Zr₀.₅₅Si₀.₃₆Ta₀.₀₉O₂.₀₄ glass was studied in r2SCAN+rVV10 (remark: a learned potential made the glass), where its ρ equals 4.50 g/cc.
Se₀.₅₈Si₀.₃₄Ge₀.₀₈ glass was studied in r2SCAN+rVV10 (remark: a learned potential made the glass), where its ρ equals 3.523 g/cc, its elastic modulus equals 21.126 GPa, its average number of nearest neighbors per atom equals 2.807, its mean bond distance equals 2.338 Å and its formation energy per atom equals -0.303 eV per atom.
Within r2SCAN+rVV10, Al₀.₆₄Sr₀.₂₇Si₀.₀₉O₁.₄₁ glass (remark: a learned potential made the glass) is found to have a ρ of 3.38 g/cc.
Zr₀.₆₉Al₀.₁₈Ti₀.₁₃O₁.₉₁ glass was studied in r2SCAN+rVV10 (remark: a learned potential made the glass), where its ρ equals 5.035 g/cc, its elastic modulus equals 142.496 GPa, its average cation coordination equals 6.220, its mean bond distance equals 2.072 Å and its formation energy per atom equals -3.541 eV per atom.
amorphous Fe77B13Co10 was studied in r2SCAN (remark: a learned potential made the glass), where its ρ equals 7.55 g/cc.
Within r2SCAN+rVV10, Hf₀.₅₆Zr₀.₂La₀.₁₉Y₀.₀₅O₁.₈₈ glass (remark: a learned potential made the glass) is found to have a ρ of 7.84 g/cc.
Within r2SCAN+rVV10, hafnium aluminum scandium oxynitride glass (Hf₀.₇₁Al₀.₂₂Sc₀.₀₇O₁.₂₃₇N₀.₄₁₂) (remark: a learned potential made the glass) is found to have a ρ of 8.332 g/cc, an elastic modulus of 167.883 GPa, an average cation coordination of 5.772, a mean bond distance of 2.078 Å and a formation energy per atom of -3.103 eV per atom.
InZnSnOx glass (In:Zn:Sn = 47:27:26) was studied in r2SCAN+rVV10 (remark: a learned potential made the glass), where its ρ equals 6.563 g/cc, its elastic modulus equals 108.233 GPa, its average cation coordination equals 5.357, its mean bond distance equals 2.096 Å and its formation energy per atom equals -1.728 eV per atom.
Within a learned potential, amorphous Si39Y34Al27 oxynitride with 39% N is found to have a ρ of 3.807 g/cc, a total atomic number density of 79.137 atoms/nm³ and a mean coordination of the cations of 4.908.
Within r2SCAN+rVV10, Al₀.₉₄Nb₀.₀₆O₁.₅₆ glass (remark: a learned potential made the glass) is found to have a ρ of 3.337 g/cc, an elastic modulus of 158.842 GPa, an average cation coordination of 4.695, a mean bond distance of 1.826 Å and a formation energy per atom of -3.190 eV per atom.
Al₀.₇₂Hf₀.₂₈O₁.₆₄ glass was studied in r2SCAN+rVV10 (remark: a learned potential made the glass), where its ρ equals 5.448 g/cc, its elastic modulus equals 164.414 GPa, its average cation coordination equals 5.167, its mean bond distance equals 1.921 Å and its formation energy per atom equals -3.371 eV per atom.
Within r2SCAN+rVV10, Al₀.₇₄P₀.₂₆O₁.₇₆ glass (remark: a learned potential made the glass) is found to have a ρ of 2.915 g/cc, an elastic modulus of 109.729 GPa, an average cation coordination of 4.370, a mean bond distance of 1.736 Å and a formation energy per atom of -2.986 eV per atom.
Within a learned potential, amorphous Ge20Sb11Te35.9Se33.1 is found to have a ρ of 4.956 g/cc, a total atomic number density of 29.887 atoms/nm³ and an average number of nearest neighbors per atom of 2.613.
Within r2SCAN+rVV10, amorphous Ge29Sb12Se37S22 (remark: a learned potential made the glass) is found to have a ρ of 4.26 g/cc.
Within r2SCAN+rVV10, amorphous Ta75Ti25 oxide (remark: a learned potential made the glass) is found to have a ρ of 6.880 g/cc, an elastic modulus of 97.395 GPa, an average cation coordination of 5.602, a mean bond distance of 1.949 Å and a formation energy per atom of -3.087 eV per atom.
Within r2SCAN+rVV10, aluminum silicon oxynitride glass (Al₀.₇Si₀.₃O₀.₈₄₂N₀.₅₃₈) (remark: a learned potential made the glass) is found to have a ρ of 3.058 g/cc, an elastic modulus of 185.544 GPa, an average cation coordination of 4.282, a mean bond distance of 1.802 Å and a formation energy per atom of -2.345 eV per atom.
Within r2SCAN+rVV10, Hf₀.₅₉La₀.₃Ba₀.₁₁O₁.₇₄ glass (remark: a learned potential made the glass) is found to have a ρ of 7.927 g/cc, an elastic modulus of 112.960 GPa, an average cation coordination of 6.575, a mean bond distance of 2.318 Å and a formation energy per atom of -3.719 eV per atom.
Within r2SCAN+rVV10, amorphous Si0.82Ge0.1Ca0.08Ox (remark: a learned potential made the glass; the cells have voids) is found to have a ρ of 2.47 g/cc.
Ge₀.₃₉Te₀.₃₁₃Se₀.₂₁₇Si₀.₀₈ glass was studied in a learned potential, where its ρ equals 4.763 g/cc, its total atomic number density equals 32.730 atoms/nm³ and its average number of nearest neighbors per atom equals 2.998.
Within r2SCAN+rVV10, amorphous Si74Ba17Al9 oxynitride with 44% N (remark: a learned potential made the glass) is found to have a ρ of 3.311 g/cc, an elastic modulus of 101.530 GPa, an average cation coordination of 4.569, a mean bond distance of 2.027 Å and a formation energy per atom of -2.181 eV per atom.
Within r2SCAN+rVV10, Se₀.₄₆As₀.₂₄Ge₀.₁₉Sb₀.₁₁ glass (remark: a learned potential made the glass) is found to have a ρ of 4.731 g/cc, an elastic modulus of 22.804 GPa, an average number of nearest neighbors per atom of 2.743, a mean bond distance of 2.482 Å and a formation energy per atom of -0.100 eV per atom.
SnInGaOx glass (Sn:In:Ga = 44:39:17) was studied in r2SCAN+rVV10 (remark: a learned potential made the glass), where its ρ equals 6.444 g/cc, its elastic modulus equals 119.187 GPa, its average cation coordination equals 5.546, its mean bond distance equals 2.078 Å and its formation energy per atom equals -1.809 eV per atom.
Within r2SCAN+rVV10, aluminum yttrium silicon oxynitride glass (Al₀.₅₅Y₀.₂₄Si₀.₂₁O₀.₇₃₇N₀.₅₇₉) (remark: a learned potential made the glass) is found to have a ρ of 3.641 g/cc, an elastic modulus of 148.062 GPa, an average cation coordination of 4.613, a mean bond distance of 1.981 Å and a formation energy per atom of -2.442 eV per atom.
Within r2SCAN, amorphous Zr60Si40 (remark: a learned potential made the glass) is found to have a ρ of 5.654 g/cc, an average number of nearest neighbors per atom of 11.757, a mean bond distance of 3.017 Å and a formation energy per atom of -0.624 eV per atom.